DFT results

the Sc-Ti-Mn compound ScTiMn4 (F-43m) was studied in PET-OMat-S (machine-learned potential), where its bulk modulus K equals 166 GPa. Within PET-MAD-S 1.6 (machine-learned potential), TiSi4C5 (P3m1) is found to have a bulk modulus K of 197 GPa. Within PET-MAD-S 1.6 (machine-learned potential), Cd4SSe2Te (P2/m) is found to have a bulk modulus K of 63 GPa. the Ba-Rh-Sn compound BaRh2Sn2 (I4/mmm) was studied in DFT-PBEsol, where its bulk modulus K equals 73 GPa.